When an O atom (neighbours Ga at 1.87 Å (which has 4 O), In at 2.08 Å (5 O), In at 2.17 Å (4 O), Zn at 2.37 Å (6 O); 3.44 Å from the defect) at an O vacancy (charge +1; the missing O was bonded to 2 In, 1 Ga and 1 Zn; nearest metals In at 1.9 Å, Zn at 2.3 Å, In at 2.8 Å, Ga at 3.3 Å and Ga at 3.4 Å) in amorphous InGaZnO4 cooled from the melt at 270 K/ps is calculated with LAK on r2SCAN geometries (remark: not checked against measurements; a learned potential made the glass; it may ionize in a larger cell; this form is never the stable one in HSE06), the isotropic hyperfine interaction constant of the ¹⁷O nucleus is -81.0 MHz, the smallest-magnitude principal value of the ¹⁷O hyperfine tensor is -71.0 MHz, the oxygen-17 principal hyperfine parameter A of intermediate magnitude is -71.0 MHz and the ¹⁷O hyperfine coupling Azz (largest-magnitude principal value) is -102 MHz.